Calculated properties

When C_i in diamond-cubic germanium (at the measured lattice, charge +1, C2v symmetry, atom: the defect's C, with 3 Ge as neighbours) is calculated with DFT-r2SCAN, the on-site force constant (stiffest axis, with all other atoms held) is 22.5 eV/Å², the on-site force constant (middle axis, with all other atoms held) is 21.6 eV/Å² and the on-site force constant (softest axis, with all other atoms held) is 2.51 eV/Å².
When C on O's site next to C on O's site in monoclinic ZrO2 (space group P21/c) (charge 0, at a 4-fold site of O and a 3-fold site of O, C1 symmetry, atom: one of the defect's two C, with 1 C, 4 Zr and 1 O as neighbours) is calculated with DFT-r2SCAN, the on-site force constant (stiffest axis, with all other atoms held) is 42.6 eV/Å², the on-site force constant (middle axis, with all other atoms held) is 23.6 eV/Å² and the on-site force constant (softest axis, with all other atoms held) is 9.59 eV/Å².
We ran DFT-r2SCAN on the N_C-O_i associate in 4H-silicon carbide (4H polytype, charge -1, Cs symmetry, atom: the defect's N, with 4 Si as neighbours) (remark: further local modes may be missing) and found that its on-site force constant (stiffest axis, with all other atoms held) is 31.1 eV/Å², its on-site force constant (middle axis, with all other atoms held) is 24.0 eV/Å² and its on-site force constant (softest axis, with all other atoms held) is 9.96 eV/Å².
When N_i in monoclinic hafnium oxide (space group P2_1/c) (charge +1, C1 symmetry, atom: the defect's N, with 2 O and 2 Hf as neighbours) is calculated with DFT-r2SCAN, the on-site force constant (stiffest axis, with all other atoms held) is 25.8 eV/Å², the on-site force constant (middle axis, with all other atoms held) is 17.2 eV/Å² and the on-site force constant (softest axis, with all other atoms held) is 12.7 eV/Å².
We ran DFT-r2SCAN on the C_O-N_O associate in alpha-quartz silica (space group P3_221) (charge +1, C1 symmetry, atom: the defect's C, with 1 N and 2 Si as neighbours) and found that its on-site force constant (stiffest axis, with all other atoms held) is 51.9 eV/Å², its on-site force constant (middle axis, with all other atoms held) is 27.8 eV/Å² and its on-site force constant (softest axis, with all other atoms held) is 13.1 eV/Å².
We ran DFT-r2SCAN on interstitial C next to interstitial O in diamond cubic Si (space group Fd-3m) (charge 0, Cs symmetry, atom: the defect's O, with 3 Si as neighbours) and found that its on-site force constant (stiffest axis, with all other atoms held) is 29.0 eV/Å², its on-site force constant (middle axis, with all other atoms held) is 11.6 eV/Å² and its on-site force constant (softest axis, with all other atoms held) is 4.27 eV/Å².
When the Hf_Si-P_Si associate in beta-silicon nitride (charge +1, C1 but nearly Cs symmetry, atom: the defect's P, with 4 N as neighbours) is calculated with DFT-r2SCAN, the on-site force constant (stiffest axis, with all other atoms held) is 50.7 eV/Å², the on-site force constant (middle axis, with all other atoms held) is 46.3 eV/Å² and the on-site force constant (softest axis, with all other atoms held) is 45.0 eV/Å².
We ran DFT-r2SCAN on the P_Si-H_i associate in hafnon (hafnium silicate) (charge 0, Cs symmetry, atom: the defect's P, with 1 H and 4 O as neighbours) and found that its on-site force constant (stiffest axis, with all other atoms held) is 53.8 eV/Å², its on-site force constant (middle axis, with all other atoms held) is 47.6 eV/Å² and its on-site force constant (softest axis, with all other atoms held) is 42.4 eV/Å².
We ran DFT-r2SCAN on the O_As-Si_Al associate in B3 aluminum arsenide (charge +1, C3v symmetry, atom: the defect's Si, with 3 As as neighbours) and found that its on-site force constant (stiffest axis, with all other atoms held) is 12.0 eV/Å², its on-site force constant (middle axis, with all other atoms held) is 12.0 eV/Å² and its on-site force constant (softest axis, with all other atoms held) is 5.21 eV/Å².
We ran DFT-r2SCAN on the F_O-V_O associate in B4 zinc oxide (charge +1, Cs symmetry, atom: the defect's F, with 4 Zn as neighbours) and found that its on-site force constant (stiffest axis, with all other atoms held) is 4.95 eV/Å², its on-site force constant (middle axis, with all other atoms held) is 4.75 eV/Å² and its on-site force constant (softest axis, with all other atoms held) is 2.79 eV/Å².
We ran DFT-r2SCAN on the N_S-H_i associate in 2H-molybdenum disulfide (2H polytype, at the measured lattice, charge 0, C3v symmetry, atom: the defect's N, with 1 H and 3 Mo as neighbours) and found that its on-site force constant (stiffest axis, with all other atoms held) is 58.4 eV/Å², its on-site force constant (middle axis, with all other atoms held) is 16.6 eV/Å² and its on-site force constant (softest axis, with all other atoms held) is 16.4 eV/Å².
We ran DFT-r2SCAN on interstitial H next to interstitial O in HfZrO4 (space group Pc) (polar orthorhombic phase, Hf and Zr in alternate (001) planes, charge -3, C1 symmetry, atom: the defect's O, with 2 Zr, 1 Hf, 4 O and 1 H as neighbours) and found that its on-site force constant (stiffest axis, with all other atoms held) is 25.2 eV/Å², its on-site force constant (middle axis, with all other atoms held) is 19.5 eV/Å² and its on-site force constant (softest axis, with all other atoms held) is 12.1 eV/Å².